We ran DFT-HSE06 on the Hf_{Al}–V_{O} complex in theta-aluminium oxide (charge 0, spin 1/2, on the Al site with 6 O at a mean 1.93 Å and the O site with 3 Al at a mean 1.79 Å, about Cs symmetry, nucleus: O with 3 Al at 1.79 to 2.03 Å and 1 Hf at 2.15 Å, 2.15 Å from the atom with the most spin, mean of 2 alike) and found that its isotropic hyperfine interaction with the oxygen-17 nucleus is -0.67 MHz, its anisotropic ¹⁷O hyperfine coupling constant b (A∥ = a + 2b) is -2.17 MHz, its ¹⁷O nuclear quadrupole coupling e²Qq/h is -1.32 MHz, its η_Q is 0.70, its integrated spin magnetization in the atom's Voronoi volume is 0.029 electrons and its site-projected net spin of p character (PAW sphere) is 0.005 electrons.
We ran DFT-HSE06 on the Ir_{Zr} defect in monoclinic zirconium oxide [P2₁/c] (charge 0, spin 1/2, about C1 symmetry, nucleus: O with 3 Zr at 2.08 to 2.15 Å, 2.77 Å from the atom with the most spin) and found that its isotropic hyperfine interaction with the oxygen-17 nucleus is -16.5 MHz, its anisotropic ¹⁷O hyperfine coupling constant b (A∥ = a + 2b) is -6.23 MHz, its ¹⁷O nuclear quadrupole coupling e²Qq/h is 1.45 MHz, its η_Q is 0.43, its integrated spin magnetization in the atom's Voronoi volume is 0.040 electrons and its PAW-sphere s spin population of the atom is 0.002 electrons.
We ran r²SCAN on HSE06 geometries on Ca on Ga's site next to Si on Ga's site in beta-Ga2O3 [C2/m] (charge +1, spin 1/2, on the Ga site with 4 O at a mean 1.84 Å and the Ga site with 6 O at a mean 2.00 Å, about C1 symmetry, nucleus: O with 3 Ga at 1.86 to 1.97 Å, 2.71 Å from the atom with the most spin) (remark: in a test radical the isotropic part was over 25% off the all-electron value) and found that its isotropic hyperfine interaction with the oxygen-17 nucleus is -12.5 MHz and its anisotropic ¹⁷O hyperfine coupling constant b (A∥ = a + 2b) is -12.0 MHz.
We ran DFT-HSE06 on the Ca_{Y}–F_{O} complex in cubic yttrium(III) oxide [Ia3̄] (charge +1, spin 1/2, on the Y site with 6 O at a mean 2.28 Å, about C1 symmetry, nucleus: O with 3 Y at 2.31 to 2.55 Å and 1 Ca at 2.48 Å, with the most spin) and found that its isotropic hyperfine interaction with the oxygen-17 nucleus is -36.3 MHz, its anisotropic ¹⁷O hyperfine coupling constant b (A∥ = a + 2b) is -116 MHz, its ¹⁷O nuclear quadrupole coupling e²Qq/h is -14.9 MHz, its η_Q is 0.05, its integrated spin magnetization in the atom's Voronoi volume is 0.796 electrons and its PAW-sphere s spin population of the atom is 0.010 electrons.
We ran r²SCAN on HSE06 geometries on the N_{O}–N_{O} complex in zircon-type hafnium orthosilicate (charge -1, spin 1/2, about C1 symmetry, nucleus: O with 1 Si at 1.62 Å and 2 Hf at 2.18 to 2.23 Å, 2.85 Å from the atom with the most spin) (remark: this charge is never the stable one; in a test radical the isotropic part was over 25% off the all-electron value) and found that its isotropic hyperfine interaction with the oxygen-17 nucleus is -8.12 MHz and its anisotropic ¹⁷O hyperfine coupling constant b (A∥ = a + 2b) is -2.76 MHz.
When the Ru_{Ge} defect in argutite (germanium oxide) (charge 0, spin 1, about D2h symmetry, nucleus: O with 2 Ge at 1.88 Å and 1 Ru at 1.95 Å, 1.95 Å from the atom with the most spin, mean of 2 alike) is calculated with DFT-HSE06, the isotropic hyperfine interaction with the oxygen-17 nucleus is 0.30 MHz, the anisotropic ¹⁷O hyperfine coupling constant b (A∥ = a + 2b) is -4.77 MHz, the ¹⁷O nuclear quadrupole coupling e²Qq/h is 7.28 MHz, the η_Q is 0.05, the integrated spin magnetization in the atom's Voronoi volume is 0.080 electrons and the site-projected net spin of p character (PAW sphere) is 0.049 electrons.
We ran DFT-HSE06 on the B_{Mg}–Hᵢ complex in periclase (magnesia) (charge +1, spin 1/2, about Cs symmetry, nucleus: O with 1 B at 1.47 Å and 4 Mg at 2.12 to 2.24 Å, 1.47 Å from the atom with the most spin) (remark: this charge is never the stable one) and found that its isotropic hyperfine interaction with the oxygen-17 nucleus is -18.1 MHz, its anisotropic ¹⁷O hyperfine coupling constant b (A∥ = a + 2b) is -5.28 MHz, its ¹⁷O nuclear quadrupole coupling e²Qq/h is -4.39 MHz, its η_Q is 0.19, its integrated spin magnetization in the atom's Voronoi volume is 0.029 electrons and its PAW-sphere s spin population of the atom is 0.002 electrons.
We ran DD-PBE0 on HSE06 geometries on the S_{O}–Sn_{Hf} complex in monoclinic hafnium dioxide (charge -1, spin 1/2, on the O site with 3 Hf at a mean 2.08 Å, about C1 symmetry, nucleus: O with 3 Hf at 2.14 to 2.22 Å, 1 Sn at 2.20 Å and 1 O at 2.46 Å, 2.2 Å from the atom with the most spin) (remark: this charge is never the stable one) and found that its isotropic hyperfine interaction with the oxygen-17 nucleus is -125 MHz, its anisotropic ¹⁷O hyperfine coupling constant b (A∥ = a + 2b) is -12.9 MHz, its ¹⁷O nuclear quadrupole coupling e²Qq/h is -1.08 MHz and its integrated spin magnetization in the atom's Voronoi volume is 0.098 electrons.
When the S_{O}–S_{O} complex in wurtzite zinc(II) oxide (charge +1, spin 1/2, about Cs symmetry, nucleus: O with 4 Zn at 1.94 to 1.98 Å, 3.33 Å from the atom with the most spin, mean of 2 alike) is calculated with DFT-HSE06 (remark: this charge is never the stable one), the isotropic hyperfine interaction with the oxygen-17 nucleus is -1.17 MHz, the anisotropic ¹⁷O hyperfine coupling constant b (A∥ = a + 2b) is -1.32 MHz, the ¹⁷O nuclear quadrupole coupling e²Qq/h is -0.77 MHz, the η_Q is 0.70, the integrated spin magnetization in the atom's Voronoi volume is 0.007 electrons and the site-projected net spin of p character (PAW sphere) is 0.006 electrons.
We ran r²SCAN on HSE06 geometries on the In_{Sn}–Sb_{Sn} complex in rutile stannic oxide [P4₂/mnm] (charge +1, spin 1/2, about Cs symmetry, nucleus: O with 2 Sn at 2.15 to 2.17 Å and 1 In at 2.28 Å, with the most spin) (remark: in a test radical the isotropic part was over 25% off the all-electron value) and found that its isotropic hyperfine interaction with the oxygen-17 nucleus is -73.7 MHz and its anisotropic ¹⁷O hyperfine coupling constant b (A∥ = a + 2b) is -95.6 MHz.
We ran DD-PBE0 on HSE06 geometries on the Be_{C}–O_{C} complex in diamond (carbon) (charge +1, spin 1/2, about Cs symmetry, nucleus: O with 3 C at 1.59 to 1.61 Å and 1 Be at 1.64 Å, part of the defect, 2.73 Å from the atom with the most spin) and found that its isotropic hyperfine interaction with the oxygen-17 nucleus is 3.68 MHz, its anisotropic ¹⁷O hyperfine coupling constant b (A∥ = a + 2b) is -1.28 MHz, its ¹⁷O nuclear quadrupole coupling e²Qq/h is 8.24 MHz and its integrated spin magnetization in the atom's Voronoi volume is 0.006 electrons.
We ran DFT-HSE06 on the Ge_{La}–Ge_{La} complex in hexagonal lanthanum(III) oxide (charge +1, spin 1/2, about C1 symmetry, nucleus: O with 1 Ge at 1.79 Å and 2 La at 2.44 to 2.45 Å, 2.74 Å from the atom with the most spin) (remark: this charge is never the stable one) and found that its isotropic hyperfine interaction with the oxygen-17 nucleus is -43.1 MHz, its anisotropic ¹⁷O hyperfine coupling constant b (A∥ = a + 2b) is -6.68 MHz, its ¹⁷O nuclear quadrupole coupling e²Qq/h is -4.41 MHz, its η_Q is 0.40, its integrated spin magnetization in the atom's Voronoi volume is 0.055 electrons and its PAW-sphere s spin population of the atom is 0.005 electrons.